Calculated properties

With r2SCAN, we obtain for La4Ga3 (I-43d) a ΔHf of -0.54 eV atom⁻¹. With r2SCAN, we obtain for CaMg(CO₃)₂ (Pnnm) a ΔHf of -2.25 eV atom⁻¹. Experimentally, CaMg(CO3)2 (dolomite, R-3) has a formation enthalpy of -2324.5 kJ/mol, or -2.4092 eV/atom (298 K). With r2SCAN, we obtain for Li₃CuGa₂Al₂Ge₈N₁₆ (Pm) a ΔHf of -0.54 eV atom⁻¹. With r2SCAN, we obtain for CuAl (P213) a ΔHf of -0.17 eV atom⁻¹. Experiment gives CuAl (C2/m) a formation enthalpy of -9.8 kcal/mol (298 K).